Computed values

Calculations on gaseous GaMe2(Me-amd) (Me-amd: N,N'-dimethylacetamidinato) with PBE0-D3(BJ) yield a distance from the central Ga to the ligand C atom of 1.962 Å, a shortest Ga–N bond distance between the central atom and a ligand of 2.019 Å, a longest Ga–N distance from central atom to ligand of 2.024 Å, an intrinsic atomic orbital partial charge on the central gallium of 0.92 e and a Bader partial charge on the Ga centre of 1.48 e.
Calculations on the SiHClI + H channel of gas-phase SiH2ClI dissociation with PBE0-D3(BJ)//ωB97X-D3(BJ) (remark: not checked against measurements) yield a bond dissociation energy (BDE) at 0 K of 3.57 eV.
Calculations on wurtzite GaN with substitutional Zn (4.17% of cations) and substitutional O (4.17% of anions) (0 GPa, Ga46Zn2N46O2 quasirandom supercell, single configuration, one polar domain) with HSE06 (remark: not checked against measurements) yield a C11 of 356 GPa, a C12 of 132 GPa, a C13 of 97 GPa, a C33 of 390 GPa and a C44 of 97 GPa.
Calculations on Hf on Si's site in zinc-blende GeSi (F-43m) with r²SCAN with HSE06 band edges (remark: a charge may not be stable) yield a maximum stable charge state of 1 e and a lowest stable defect charge state of 0.00 e.
With HSE06, we obtain for an oxygen self-interstitial in quartz (SiO2) (P3221, trigonal) (most stable geometry for each charge state) (remark: not checked against measurements) a lowest principal value of the elastic dipole tensor for q = -2, E_F = E_VBM (positive = expansive) of -1.3 eV, an intermediate principal value of the elastic dipole tensor (positive = expansive) for charge state -2, Fermi level at the VBM of 7.6 eV and a maximum eigenvalue of the elastic dipole tensor P_ij for q = -2 and E_F = E_VBM (positive = expansive) of 8.5 eV.
Calculations on LaOs2Si2 (I4/mmm) (r2SCAN structure) with LAK yield a ⟨v_F⟩ of 5.88 ×10⁵ m/s.
Calculations on an F atom (bonded to N of the surface) of reacted ClF3 (split into ClF2 (with no bond to the surface) and F (on N)) on β-Si3N4(0001) with 6.0 NH2 and 6.0 NH per nm² (coverage 0.67 per nm²) with r²SCAN ΔSCF on r²SCAN+rVV10 geometries (remark: not checked against measurements; other products may be lower) yield an initial-state part of the F 1s shift (relative to F bonded to Cl in gaseous ClF3, the mean over its unlike such atoms) of -0.66 eV.
With harmonic transition-state theory on RPBE//rev-vdW-DF2, we obtain for AlHCl* → AlH* + Cl* on Al/Ni-terminated NiAl(110) (remark: the saddle has no imaginary mode on a rigid slab) a log10(k_f/s⁻¹) at 200 °C of 3.1, a log10(k_f/s⁻¹) at 300 °C of 4.8, a log10(k_f/s⁻¹) at 400 °C of 5.9 and a log10 of the reverse rate coefficient in s⁻¹ per surface site at 300 °C, for unit coverages of the reacting species of 12.2.
Calculations on an O atom (bonded to 2 In and 1 Ga; 3.14 Å from the defect) at an O vacancy holding one H (charge -1; as H on metal; the missing O was bonded to 2 Ga and 1 Zn; nearest metals Ga at 1.7 Å, Ga at 1.9 Å, Zn at 2.4 Å, Ga at 2.6 Å and Ga at 3.7 Å) in amorphous In-Ga-Zn oxide (In:Ga:Zn = 2:1:1) with r²SCAN (remark: not checked against measurements; a learned potential made the glass; the structure isn't a minimum in HSE06; metals trap two of the electrons, and in HSE06 such forms are almost never as stable as charge +1; without the cell's charged background, about 0.2 eV higher per unit of positive charge; with the core hole its sign may differ) yield an O 1s binding energy shift in the initial-state approximation, relative to the O mean in the pristine film of 0.19 eV and an O 1s BE shift (initial state only, same atom, defective minus pristine) of 0.17 eV.
With harmonic transition-state theory on r²SCAN+rVV10//rev-vdW-DF2, we obtain for CHCO* → CHC* + O* on Ru(0001) (remark: the same calculation in rev-vdW-DF2 missed its lab check on barriers) a log10(k_f/s⁻¹) at 200 °C of -1.9, a log10(k_f/s⁻¹) at 300 °C of 0.7, a log10(k_f/s⁻¹) at 400 °C of 2.4 and a log10 of the reverse rate coefficient in s⁻¹ per surface site at 300 °C, for unit coverages of the reacting species of -7.6.
With LAK on r²SCAN geometries, we obtain for a Ga atom (neighbours O at 1.80, 1.83 and 1.87 Å; nearest metal Zn at 3.13 Å; 1.9 Å from the defect) with the most spin in its sphere at an O vacancy (charge +1; the missing O was bonded to 3 In and 1 Ga; nearest metals Ga at 1.9 Å, In at 2.3 Å, In at 2.5 Å, In at 2.8 Å and In at 3.5 Å) in a-In–Ga–Zn–O with cation ratio In:Ga:Zn = 10:1:1 (remark: a learned potential made the glass; this form is never the stable one in HSE06) a spin-up minus spin-down s-electron count in the atomic PAW sphere of 0.070 electrons, a p contribution to the atom's net spin in its projector augmented-wave (PAW) sphere of 0.090 electrons and an atomic d spin population ρ_d within the PAW radius of 0.007 electrons.
With PBEsol on rescaled r²SCAN geometries, we obtain for F trapped at a vacancy of Al in RhAl (Pm-3m) (remark: not checked against measurements) a log₁₀(N_vac/N_host) for a trapped F fraction of 0.5 at T = 100 °C of -24.8, a log₁₀(N_vac/N_host) for a trapped F fraction of 0.5 at T = 400 °C of -14.2 and a log₁₀(N_vac/N_host) for a trapped F fraction of 0.5 at T = 800 °C of -9.3.
With r²SCAN+rVV10//rev-vdW-DF2, we obtain for CH2C(C)CH adsorption on Ru/Si-terminated CsCl-type RuSi(110) (remark: the same calculation in rev-vdW-DF2 missed its lab check) a ΔE_form (ref. CH4(g) and H2(g)) of 6.15 eV.
With ωB97M-V/SMD//B3LYP-D4 with no outer waters, we obtain for [Si(C3H4O3)(OH)3]- in aqueous media (trigonal bipyramidal, singlet, ligand bound by 1 alcohol O and 1 carboxyl O; ligand, in any protonation state: L-lactate) an intrinsic atomic orbital partial charge on silicon of 1.87 e, an intrinsic atomic orbital charge on the L-lactate ligand of -1.25 e, an average OH ligand charge (IAO) of -0.54 e and a highest IAO charge on any H atom of 0.404 e.
With HSE06 on r²SCAN geometries, we obtain for an O atom (neighbours Ga at 1.83 Å (which has 3 O), Ga at 1.87 Å (4 O), Zn at 2.04 Å (4 O); 1.96 Å from the defect) at an O vacancy holding one H (charge 0; as H on metal; the missing O was bonded to 2 Ga and 1 Zn; nearest metals Zn at 1.9 Å, Ga at 1.9 Å, Ga at 2.3 Å, Zn at 3.3 Å and Ga at 3.3 Å) in Ga-Zn-O in the amorphous phase (Ga:Zn at. ratio 1:1) (remark: a learned potential made the glass; this form is never the stable one in HSE06) a spin-up minus spin-down s-electron count in the atomic PAW sphere of 0.006 electrons and a p contribution to the atom's net spin in its projector augmented-wave (PAW) sphere of 0.071 electrons.
Calculations on the gas-phase dissociative ionization e⁻ + SiHFBr2 → SiFBr2⁺ + H + 2 e⁻ with r²SCAN-D4//ωB97X-D3(BJ) (remark: not checked against measurements) yield a thermochemical threshold at 0 K of 11.71 eV.